DFT results

* InSbO4 in I-4: HSE calculated smallest direct gap 4.137 eV
* rhombohedral CsNa2As in R3m, no. 160: GGA-PBEsol density of states within about 0.2 eV of the Fermi level 0.256 states/eV per atom, mean Fermi velocity 1.262 10⁵ m/s, shear modulus (Hill average) 6.80 GPa, Young's modulus (Hill average) 17.41 GPa, elastic constant C11 37.21 GPa, elastic constant C12 10.10 GPa
* Ca2SiO4 in Pbam: AM05 mean electron mass 0.51 m_e
* hexagonal Sc4SbGaN2 in P-6m2, no. 187: DFT-LDA (remark: doubtful: it includes the strain energy of another functional's geometry) energy of formation -1.55 eV/atom
* RbGaC2O6 in R-3: AFQMC cohesive energy 5.286 eV/atom
* KRhS2 in P-3m1: HSE lattice constant a 3.641 Å, lattice constant c 6.993 Å, density 4.263 g/cm³, mean distance to the nearest neighbour 2.586 Å
* L21 MnPd2In, under an applied pressure of 10 GPa: rMS-RPBEl volume 15.2 Å³/atom
* cubic Ca8CoPt in Fm-3m, no. 225: DFT-LDA volume 31.8 Å³/atom
* Ga3NP2 in Imm2: GGA-PBEsol density 4.706 g/cm³, mean distance to the nearest neighbour 2.097 Å, lattice constant a 3.622 Å, lattice constant b 10.93 Å, lattice constant c 5.084 Å, mean distance from the Ga site to its first shell of neighbours 2.017 Å
* trigonal Sc3VP4 in P3m1, no. 156: GGA-PBEsol density of states within about 0.2 eV of the Fermi level 0.358 states/eV per atom, shear modulus (Hill average) 73.06 GPa, Young's modulus (Hill average) 181.6 GPa, elastic constant C11 185.3 GPa, elastic constant C12 65.29 GPa, elastic constant C13 87.18 GPa
* monoclinic LiLu2RuO6 in P2_1/c, no. 14, -2.4% uniaxial deformation along [010]: DFT-LDA largest spin moment on one atom 1.854 μB
* tetragonal Cs2MnI5Br in I4mm, no. 107: MS-PBEl net moment 0.33 μB/atom